Simulation summary

With r2SCAN, we obtain for an indium dopant on a cadmium site (In_Cd) in tetragonal Hg2CdMgTe4 [#111] (site fraction 1/4) a lattice parameter a of 6.588 angstrom, a lattice parameter c of 6.549 angstrom, a doped-site bond distance d_avg, averaged over the 4 nearest neighbours of 2.854 angstrom and a relative change in volume per atom of 1.496 %.
With PBEsol, we obtain for a nickel dopant on a copper site (Ni_Cu) in orthorhombic CuPSe [#62] (site fraction 1/8) an electronic DOS in a window of about ±0.4 eV centered on the Fermi energy of 0.292 states/eV per atom.
With optB88-vdW, we obtain for a (110) slab of cubic CuPdZrMg [#216] (t_film = 6.8 Å) (remark: doubtful) an electronic DOS in a window of about ±0.2 eV centered on the Fermi energy of 0.636 states/eV per atom.
Calculations on a (100) slab of tetragonal Ga2CuAsTe2 [#119] (t_film = 10.4 Å) with MS0 yield an ionization energy of 4.08 eV.
Calculations on a rubidium dopant on a barium site (Rb_Ba) in orthorhombic AuPtBaAs2 [#67] (site fraction 1/6) with r2SCAN yield an electronic DOS in a window of about ±0.4 eV centered on the Fermi energy of 0.314 states/eV per atom.
In experiments on ZnSe (F-43m), the band gap is 2.67 eV (300 K, direct). Calculations on zinc-blende ZnSe with MGGAC yield a calculated widest gap in the density of states around EF of 2.711 eV and a calculated E_gap (HOMO-LUMO) of 2.711 eV.
With r2SCAN, we obtain for orthorhombic Al2Ni3Y [#65] a volume per atom of 14.7 A^3/atom.
Calculations on rhombohedral Ga3InBP5 [#160] with PET-MAD-S 1.6+D3(BJ) (machine-learned potential) yield a lowest optical-branch frequency at the BZ center (negative for an imaginary mode) of 47.89 cm^-1.
With r2SCAN, we obtain for a neutral W interstitial in Ba2La2ZnW2O12 [R-3] (38-atom cell, from the pure elements) a formation enthalpy of 5.41 eV.
With PBEsol, we obtain for a neutral Li interstitial in Y3AlO6 [R-3] (40-atom cell) (remark: doubtful: the moment doesn't fit the electron count, so bands are partly filled on this k-mesh) a cell spin magnetic moment of 0.534 μ_B and a maximum site-projected spin moment of 0.017 μ_B.
With r2SCAN, we obtain for a neutral tungsten-on-platinum antisite (W_Pt) in tetragonal PtCoW2 [#139] (supercell of 36 atoms) an electronic DOS in a window of about ±0.4 eV centered on the Fermi energy of 0.658 states/eV per atom.
Calculations on tetragonal Sr2Pd4GeBi3 [#115] with SCAN yield an electronic DOS in a window of about ±0.4 eV centered on the Fermi energy of 0.481 states/eV per atom.
With r2SCAN+rVV10, we obtain for a two-dimensional (2D) nanosheet of monoclinic SnWS2Se2 [#8] (2-layer) a mean nearest-neighbor separation of 2.486 angstrom, a thickness between the outermost atoms of 9.403 angstrom and a mean interlayer distance of 6.170 angstrom.
Calculations on a niobium dopant on an iridium site (Nb_Ir) in tetragonal IrO2 [#136] (site fraction 1/8) with r2SCAN+rVV10 yield an electronic DOS in a window of about ±0.4 eV centered on the Fermi energy of 0.395 states/eV per atom.
Calculations on neutral hydrogen at an interstitial site (H_i) in hexagonal In3Ni3Mg2 [#193] (supercell of 32 atoms) with r2SCAN yield a largest displacement magnitude among host-lattice atoms of 0.223 angstrom.
Calculations on a (001) film of LiYbO2 (about 7 Å thick, with Y for the outermost Yb) with rMS-RPBEl (remark: 4f levels left out) yield a calculated direct band gap of 3.763 eV.
Calculations on beta-RbSiH3 with r2SCAN yield a separation of the closest pair of atoms of 1.532 angstrom.
With SOGGA, we obtain for a (10-10) slab of trigonal Pb2CaTe3 [#164] (t_film = 11.8 Å) a CBM depth below vacuum of 3.96 eV.
With HISS, we obtain for a (10-10) slab of trigonal ScYSe2 [#164] (t_film = 9.9 Å) an E_vac − EF of 3.36 eV.
With PET-OMat-S (machine-learned potential), we obtain for monoclinic Ga2Ag3Sr [#12] a lowest optical-branch frequency at the BZ center (negative for an imaginary mode) of 40.38 cm^-1.
Calculations on a neutral O vacancy in YCu6O8 [Fm-3m] (60-atom cell, from the pure elements) with r2SCAN yield a formation enthalpy of 2.35 eV.
With r2SCAN, we obtain for Ba4Ti3SnS12 [I4mm] a calculated density of 4.232 g/cm^3, a mean nearest-neighbor separation of 2.538 angstrom, a lattice parameter a of 9.661 angstrom, a lattice parameter c of 10.06 angstrom, an average distance d_avg from Ti to the 6 nearest atoms of 2.449 angstrom and an average distance d_avg from Sn to the 6 nearest atoms of 2.520 angstrom.
With r2SCAN, we obtain for a cadmium dopant on a silicon site (Cd_Si) in Zn2SiO4 phase II (site fraction 1/4) a lattice parameter a of 7.038 angstrom, a lattice parameter c of 6.789 angstrom, a doped-site bond distance d_avg, averaged over the 4 nearest neighbours of 2.125 angstrom and a relative change in volume per atom of 5.671 %.
Calculations on Pb4Se3Te [P4/mmm] with HSE06 yield a calculated direct band gap of 0.528 eV.